First-principles data

Formula & Case & Functional & Remark & Result \\
\hline
(0001)-oriented wurtzite GaN between shorted (110)-oriented vanadium electrodes & 8 cation planes thick, bcc V strained to fit the film, single domain & r²SCAN+rVV10 & not checked against measurements; an interface reacted; a band edge is near the Fermi level in r2SCAN+rVV10, so carriers may spill into the film & out-of-plane zero-field polarization of the structure in the film's middle (counted from the layered hexagonal structure) 136.7 μC/cm²; electric displacement field in the film's middle 140.1 μC/cm² \\
(0001)-oriented wurtzite Al$_{0.67}$Sc$_{0.33}$N between shorted (110)-oriented molybdenum electrodes & 8 cation planes thick, ordered alloy with zigzag chains of the rarer cation, bcc Mo strained to fit the film, single domain, with Si in place of all the outermost cations at its top interface, polarized toward the top interface & r²SCAN+rVV10 & not checked against measurements & out-of-plane zero-field polarization of the structure in the film's middle (counted from the layered hexagonal structure) 111.4 μC/cm²; electric displacement field in the film's middle 114.3 μC/cm²; out-of-plane strain in the film's middle (relative to the bulk at the same in-plane lattice) 0.7 %; mean out-of-plane polar cation-anion offset in the bulk 0.50 Å \\
wurtzite-phase Zn$_{0.67}$Mg$_{0.33}$O (0001) layer between two grounded Ru (0001) contacts & 8 cation planes thick, ordered alloy with zigzag chains of the rarer cation, hcp Ru strained to fit the film, abrupt single-domain model & r²SCAN+rVV10 & not checked against measurements; a band edge is near the Fermi level in r2SCAN+rVV10, so carriers may spill into the film & out-of-plane zero-field polarization of the structure in the film's middle (counted from the layered hexagonal structure) 85.4 μC/cm²; electric displacement field in the film's middle 87.5 μC/cm² \\
(001)-oriented polar orthorhombic Hf$_{0.5}$Zr$_{0.5}$O$_{2}$ (space group Pca2_1) between short-circuited (110)-oriented molybdenum electrodes & 8 cation planes thick, ordered alloy, bcc Mo strained to fit the film, abrupt single-domain model, polarization counted from cubic fluorite, with Mo in place of all the outermost cations and 1 O added for each outermost cation at its top interface, polarized toward the top interface & r²SCAN+rVV10 & not checked against measurements & out-of-plane zero-field polarization of the structure in the film's middle (counted from cubic fluorite) 60.2 μC/cm²; electric displacement field in the film's middle 62.0 μC/cm²; out-of-plane strain in the film's middle (relative to the bulk at the same in-plane lattice) -0.3 %; mean out-of-plane polar cation-anion offset in the bulk 0.29 Å \\
wurtzite Al$_{0.75}$Y$_{0.25}$N(0001) film sandwiched between N-terminated ZrN(111) electrodes under short-circuit conditions & 8 cation planes thick, ordered alloy with zigzag chains of the rarer cation, rock-salt ZrN strained to fit the film, single domain & r²SCAN+rVV10 & not checked against measurements; an electrode reconstructed; an interface reacted & out-of-plane zero-field polarization of the structure in the film's middle (counted from the layered hexagonal structure) 111.8 μC/cm²; electric displacement field in the film's middle 109.6 μC/cm²; out-of-plane strain in the film's middle (relative to the bulk at the same in-plane lattice) -0.2 % \\